First-principles data

rhombohedral barium hexafluorogermanate (space group R-3m, No. 166) by HSE -> calculated E_g^dir 8.507 eV
tetragonal Ni4Sb4Ti2Zr (space group I-42m, No. 121), under +3% shear between [100] and [001] by HSE -> calculated E_g^dir 1.354 eV, strain energy E_s 3.487 meV/atom, shearing stress 1.990 GPa
monoclinic ordered Cd0.25Hg0.25Zn0.5S (space group Cm, No. 8), at 2 GPa by DD-r²SCANH -> calculated E_g^dir 2.458 eV
SeO2 (space group Pmc21) by rVV10 -> calculated E_g^dir 3.512 eV
Cu2CdSnSeTe3 (space group Cm), +1.5% uniaxial strain along [010] by HSE -> calculated E_g^dir 0.647 eV, strain energy E_s 1.171 meV/atom, uniaxial stress σ (positive in tension) 0.862 GPa
monoclinic Al2As2InSb (space group Cm, No. 8) by DFT-LDA -> calculated E_g^dir 0.552 eV
SrMg2AsBi (space group P3m1) by DFT-LDA -> calculated E_g^dir 0.406 eV
rhombohedral Cd4SeSnTe4 (space group R3m, No. 160) by HSE -> calculated E_g^dir 1.133 eV